Simulation summary

Calculations on Sn$_{4}$HfGe$_{3}$N$_{8}$ in Pm with mBJ yield a m$_{e}$* of 0.47 m_0.
Calculations on a (110)-oriented CsCl-type RuZr surface (11.4 Å thick film) with SevenNet-l3i5 (machine-learned potential) yield a surface energy per unit area of 1.86 J/m².
Calculations on the Ru$_{Nb}$ defect in K$_{2}$TaNbO$_{6}$ in P4/mmm (1 of 4 replaced) with r2SCAN+D3(BJ)-ATM yield a total spin magnetic moment of the cell of 3 Bohr magnetons and a maximum site-projected spin moment of 1.490 Bohr magnetons.
With DFT (PBEsol), we obtain for C substituting for N (site 3 of 3) in Hf3Zr2N5 in Immm (10% C) a unit-cell edge length a of 3.202 Å, a lattice constant b of 4.530 Å, a length of lattice vector c of 16.01 Å, an average of the 6 shortest interatomic distances from the doping site of 2.253 Å and a ΔV$_{atom}$/V$_{atom}$ of 0.828 %.
Calculations on a two-dimensional (2D) nanosheet of Ga$_{2}$AsI in Cm (2 layers thick) with PBEsol+D3(BJ) (remark: doubtful) yield a workfunction of 4.44 eV.
With optB86b-vdW, we obtain for a two-dimensional (2D) nanosheet of CoI$_{2}$ a workfunction of 5.59 eV.
With DFT (r2SCAN), we obtain for a two-dimensional (2D) nanosheet of Si$_{5}$C$_{3}$ a mean in-plane stiffness (2D Young's modulus) of 132.4 N/m.
Calculations on a (001)-oriented OsSbSe surface in P2$_{1}$/c (11.8 Å thick film) with DFT (PBE) yield a theoretical energy gap of 0.00 eV.
Calculations on a neutral Se-on-S antisite (next to 3 Ti) in TiMoS2Se2 in P3m1 (24-atom cell) with PBE+D3(BJ) yield an average DOS within approximately ±0.4 eV of the Fermi level of 0.268 states/eV per atom.
With DFT (PBEsol), we obtain for a (110)-oriented YbH$_{2}$ surface in Pnma (5.9 Å thick film) (remark: 4f levels left out) an E$_{vac}$ − E$_{CBM}$ of 1.79 eV.
With DFT (PBE), we obtain for the Bi$_{Sb}$ defect in Li$_{2}$AgSb in Cmcm (1 of 8 replaced) a unit-cell edge length a of 8.111 Å, a lattice constant b of 7.418 Å, a length of lattice vector c of 5.547 Å, an average of the 10 shortest interatomic distances from the doping site of 3.009 Å and a ΔV$_{atom}$/V$_{atom}$ of 0.633 %.
Calculations on HfSc$_{3}$N$_{4}$ in Pm-3m with DFT (r2SCAN) yield an E$_{f}$ of -2.19 eV atom⁻¹.